DFT results

According to TASK, oxygen vacancy near the a-SiO<sub>2</sub>/a-InGaZnO<sub>4</sub> interface (model 2) (within non-crystalline InGaZnO<sub>4</sub>, 6.6 Å from interface no. 1) (remark: one site in one model; the glass itself may hold the carrier; a nearby site is lower; a lower state of another sort isn't counted; a lower structure may be missing; the same calculation in HSE06 missed its lab check) has a transition level above valence band of amorphous InGaZnO4 (+2/0) of 1.51 eV.